DFT results

compound	case	method	remark	thermochemical threshold energy at 0 K [eV]
the gas-phase dissociative electron attachment e⁻ + SiMe2(NCO) → SiMe(NCO) + CH3⁻	-	PBE0-D3(BJ)//ωB97X-D3(BJ)	not checked against measurements	2.63
dissociative electron capture by gaseous WCl5(NCO) to give WCl4(NCO) + Cl⁻	-	B2GP-PLYP-D3(BJ)//ωB97X-D3(BJ)	not checked against measurements	-1.06
dissociative (e,2e) ionization of gas-phase Rh(SiH3)(CO)4 to SiH3⁺ and neutral Rh(CO)4	-	ωB97M-V//ωB97X-D3(BJ)	not checked against measurements	10.72
gas-phase dissociative ionization e⁻ + InCl2(SMe) → InCl(SMe)⁺ + Cl + 2 e⁻	-	B2GP-PLYP-D3(BJ)//ωB97X-D3(BJ)	not checked against measurements	11.08
gas-phase electron-impact dissociative ionization e + WCl3 → WCl2⁺ + Cl + 2e	-	r2SCAN-D4//ωB97X-D3(BJ)	not checked against measurements	12.44
the gas-phase dissociative ionization e⁻ + Mn(OH) → Mn⁺ + OH + 2 e⁻	-	ωB97M-V//ωB97X-D3(BJ)	not checked against measurements	10.66
gas-phase dissociative ionization e⁻ + GaCpMe → GaCp⁺ + CH3 + 2 e⁻	-	PBE0-D3(BJ)//ωB97X-D3(BJ)	not checked against measurements	8.44
gas-phase dissociative electron attachment e⁻ + SeMe(NCO) → Se(NCO)⁻ + CH3	-	PBE0-D3(BJ)//ωB97X-D3(BJ)	not checked against measurements	0.06
gas-phase dissociative ionization e⁻ + BH2(iPr) → BH(iPr) + H⁺ + 2 e⁻	-	PBE0-D3(BJ)//ωB97X-D3(BJ)	not checked against measurements	17.90
gas-phase ion-pair formation e⁻ + SiMe4 → SiMe3⁺ + CH3⁻ + e⁻	-	PBE0-D3(BJ)//ωB97X-D3(BJ)	not checked against measurements	10.10
electron attachment to an isolated Co(OH)2 molecule with dissociation into neutral Co(OH) and the OH⁻ anion	-	B2GP-PLYP-D3(BJ)//ωB97X-D3(BJ)	not checked against measurements	2.77
gas-phase ion-pair formation e⁻ + SnMe(OMe)2 → Sn(OMe)2⁺ (rearranged) + CH3⁻ + e⁻	-	r2SCAN-D4//ωB97X-D3(BJ)	not checked against measurements	9.14
the gas-phase dissociative electron attachment e⁻ + InF3(SMe2) → InF2(SMe2)⁻ + F	-	B2GP-PLYP-D3(BJ)//ωB97X-D3(BJ)	not checked against measurements	2.05
gas-phase dissociative ionization e⁻ + Ta(NEt)F3 → Ta(NEt)F2 + F⁺ + 2 e⁻	-	B2GP-PLYP-D3(BJ)//ωB97X-D3(BJ)	not checked against measurements	23.87
gas-phase dissociative electron attachment e⁻ + GaH(OMe)2 → GaH(OMe) + OCH3⁻	-	PBE0-D3(BJ)//ωB97X-D3(BJ)	not checked against measurements	2.25
the gas-phase dissociative ionization e⁻ + C2F3 → C2F2 + F⁺ + 2 e⁻	parent molecule: trifluorovinyl radical	ωB97M-V//ωB97X-D3(BJ)	not checked against measurements	20.60
gas-phase dissociative electron attachment e⁻ + InCl2(NEt2) → InCl2 + NEt2⁻	-	B2GP-PLYP-D3(BJ)//ωB97X-D3(BJ)	not checked against measurements	1.77
the gas-phase dissociative electron attachment e⁻ + ZrCp(NH2) → ZrCp⁻ + NH2	-	ωB97M-V//ωB97X-D3(BJ)	not checked against measurements; spin-contaminated	3.78
gas-phase dissociative electron attachment e⁻ + GaMe(SH) → Ga(SH) + CH3⁻	-	CCSD(T)//ωB97X-D3(BJ)	not checked against measurements	1.06
gas-phase dissociative electron attachment e⁻ + GaMeF2 → GaF2 + CH3⁻	-	B2GP-PLYP-D3(BJ)//ωB97X-D3(BJ)	not checked against measurements	3.33
gas-phase ion-pair formation e⁻ + (CH2SiH3)2 → CH2SiH3⁺ (rearranged) + CH2SiH3⁻ + e⁻	parent molecule: 1,4-disilabutane	B2GP-PLYP-D3(BJ)//ωB97X-D3(BJ)	not checked against measurements	9.45
dissociative electron attachment to gas-phase ZrCl(OH) yielding Zr(OH)⁻ + Cl	-	B2GP-PLYP-D3(BJ)//ωB97X-D3(BJ)	not checked against measurements; a ground state's spin is unsure; spin-contaminated	4.87
gas-phase dissociative electron attachment e⁻ + ZnCl(hmds) → Zn(hmds) + Cl⁻	hmds: bis(trimethylsilyl)amido	r2SCAN-D4//ωB97X-D3(BJ)	not checked against measurements	1.03
the gas-phase dissociative electron attachment e⁻ + GaOF → GaO⁻ + F	-	r2SCAN-D4//ωB97X-D3(BJ)	not checked against measurements	2.19
gas-phase dissociative ionization e⁻ + Mg(NH2)(OtBu) → Mg(NH2) + OtBu⁺ (rearranged) + 2 e⁻	-	PBE0-D3(BJ)//ωB97X-D3(BJ)	not checked against measurements	9.83
the gas-phase dissociative electron attachment e⁻ + Sn(hmds) → Sn⁻ + hmds	hmds: bis(trimethylsilyl)amido	PBE0-D3(BJ)//ωB97X-D3(BJ)	not checked against measurements	1.93
dissociative electron capture by gaseous YOBr to give YBr + O⁻	-	CCSD(T)//ωB97X-D3(BJ)	not checked against measurements	5.21
gas-phase ion-pair formation e⁻ + MePO3H2 → CH2P(O)(OH)2⁺ (rearranged) + H⁻ + e⁻	parent molecule: methylphosphonic acid	r2SCAN-D4//ωB97X-D3(BJ)	not checked against measurements	11.83
gas-phase ion-pair formation e⁻ + GaH2(OEt) → GaH2⁻ + OEt⁺ (rearranged) + e⁻	-	CCSD(T)//ωB97X-D3(BJ)	not checked against measurements	9.26
dissociative (e,2e) ionization of gas-phase PtCl(CO)2 to CO⁺ and neutral PtCl(CO)	-	B2GP-PLYP-D3(BJ)//ωB97X-D3(BJ)	not checked against measurements	15.12
gas-phase dissociative electron attachment e⁻ + AsH2(OSiMe3) → AsH2⁻ + OSiMe3	-	PBE0-D3(BJ)//ωB97X-D3(BJ)	not checked against measurements	2.13
dissociative ionization of gaseous ZnCl by electron impact to give Zn + Cl⁺ + 2 e⁻	-	B2GP-PLYP-D3(BJ)//ωB97X-D3(BJ)	not checked against measurements	14.99